Simulation summary

Task: estimate the HSE06+D3(BJ) result for As2Te3 (arsenic telluride) in P-1.
Answer: calculated maximum gap around the Fermi energy 0.291 eV and calculated E_LUMO − E_HOMO 0.291 eV
As measured, As2Te3 (C2/m) has a band gap of 1.0 eV (298 K).

Q: What does PBE0 give for a neutral O vacancy (site 1 of 4) in ZrVO4 in C2/m (36-atom cell)?
A: The calculated maximum gap around the Fermi energy is 2.891 eV, the calculated E_LUMO − E_HOMO is 2.891 eV, the total spin moment ms of the cell is 8 μ_B and the largest atomic spin magnetic moment is 1.548 μ_B.